Simulation summary

intermetallic Mg2Cu3Au (R-3m) / DFT (LDA) / ΔE_f -0.25 eV/atom
GeO4Si (Cmmm), +0.8% uniaxial strain along [100] / DFT-PBEsol / volume per atom 8.7 Å³/atom
Mg2Hg2SeTe3 (Pmm2), on the lattice of Cd2Hg2SeTe3 / DFT-PBE / computed bandgap 0.34 eV
L11 CuNi, at 4.5 GPa / DFT-PBE / volume per atom 11.1 Å³/atom